| Compound | System | Method | Remark | Ground-state QTAIM charge of Si [e] | Bader charge on core-ionised Si, counting the hole's positive charge [e] |
|---|---|---|---|---|---|
| Si0.5Ge0.5(100)-p(2×2) (clean, asymmetric-dimer model) | surface Si atom (bonded to 2 Si and Ge, and to S of the adsorbate; 0.7 Å below the adsorbate-free surface's top heavy atom) beside intact adsorbed EtSH, coverage 0.82 per nm² | r2SCAN on r2SCAN+rVV10 geometries | one random arrangement of the alloy | 0.18 | -0.65 |